Computed values

formula  space group  system  theory  result
K₂BiS₂  #2  -  r²SCAN+rVV10  signed distance to the hull of all other phases (positive above) 81 meV/atom
InGaTeO₆  #150  -  HSE06  calculated electronic band gap 3.55 eV
Bi₂ThO₄Te(001)  #123  -  r²SCAN+rVV10  surface energy σ 0.66 J/m²
HfSn₃O₈  #47  gap: HSE06, wavelength: 589, thickness: 500  an independent-particle absorption spectrum (r²SCAN, shifted to HSE06's gap)  calculated optical absorption edge minus bandgap 0.73 eV; index of refraction n for 589 nm light 2.00; optical birefringence at 589 nm 0.088
Ba₇Sc₆Al₂O₁₉  #194  -  r²SCAN  magnetic moment per atom 0.00 μB/atom
AgPd₇O₁₂  #10  -  r²SCAN  average volume per atom 11.6 Å³ per atom
SbSeBr  #164  -  r²SCAN+D4  interlayer slip barrier per unit area 0.97 meV Å⁻²; interlayer sliding barrier (at the harder gap if there are two) 1.79 meV Å⁻²
SrLu2O4  Cmcm  (130) surface  r²SCAN  IP 4.20 eV